Task: estimate the TASK result for the P_Si point defect near the SiO₂/Si(001) interface (2.7 Å into the Si from interface 1) (remark: one site in one model; shallow levels aren't counted; includes a wider rearrangement of the stack).
Answer: ground-state charge state in the p-type limit (E_F at the Si VBM) 1 e and stable charge state at the Si CBM 0.00 e